When monoclinic tungsten dioxide is calculated with r2SCAN+U (remark: the magnetic order is undecided), the highest magnetic moment on any atom is 0.70 Bohr magnetons and the magnetic polarization J is 0.00 T. When cubic beryllium nitride (Be3N2) (Ia-3, cubic) is calculated with r2SCAN, the density ρ is 2.74 g/cm^3, the formation energy with respect to competing phases is -1212 meV/atom and the cohesive energy is 5.41 eV atom⁻¹. When Be3N2 (Ia-3) is measured, the density is 2.71 g/cm³ (cubic). When orthorhombic VIrSi (Pnma, orthorhombic) is calculated with r2SCAN+rVV10, the cell volume per atom is 13.9 Å³ per atom. We ran r2SCAN on a (1 1 0)-oriented surface of cubic LuCo3Cr4O12 (Im-3, cubic) (remark: may be polar) and found that its surface energy σ is 1.62 J/m². We ran r2SCAN on BaSrCrRuO6 (P63mc) and found that its G is 65 GPa and its Young modulus is 165 GPa. We ran r2SCAN+rVV10 on α-copper pyrophosphate and found that its density ρ is 4.15 g/cm^3, its formation energy with respect to competing phases is -20 meV/atom and its cohesive energy is 5.06 eV atom⁻¹. Experimentally, it has a density of 4.15 g/cm³. When monoclinic V2MoO5 (C2/c, monoclinic) is calculated with r2SCAN+U, the density ρ is 5.26 g/cm^3 and the formation energy with respect to competing phases is 27 meV/atom. We ran r2SCAN on cubic Ti2VN4 (Fd-3m, cubic) and found that its calculated band gap is 0.00 eV. We ran r2SCAN on tetragonal CuGaAlPN4 (I-4, tetragonal) and found that its bulk modulus K is 218 GPa. When orthorhombic PbYAuO5 (P2_12_12_1, orthorhombic) (nonmagnetic calculation) is calculated with r2SCAN+rVV10, the ΔEf is -1.66 eV atom⁻¹. When the (10-1) surface of YSc5N6 (C2/m) is calculated with r2SCAN, the surface energy σ is 1.27 J/m². We ran HSE06 on monoclinic ClF·HF (P2_1, monoclinic) and found that its calculated band gap is 4.07 eV. We ran r2SCAN on a (1 1 2)-oriented surface of tetragonal MnGaAl2As4 (I-42m, tetragonal) and found that its surface energy σ is 0.83 J/m². When triclinic ScTi9N9 (P-1, triclinic) is calculated with r2SCAN, the G is 171 GPa and the Young modulus is 421 GPa. When Ba2LaNb5O15 (P4/mbm) is calculated with r2SCAN, the density ρ is 5.88 g/cm^3, the formation energy with respect to competing phases is 5 meV/atom, the cohesive energy is 6.76 eV atom⁻¹ and the DOS(EF) is 0.15 per eV per atom. We ran HSE06 on monoclinic Cu2FeF6 (P2_1/c, monoclinic) and found that its highest magnetic moment on any atom is 3.45 Bohr magnetons, its magnetic polarization J is 0.00 T and its energetic preference for ferromagnetism over the lowest-lying alternative ordering is -17 meV per magnetic atom.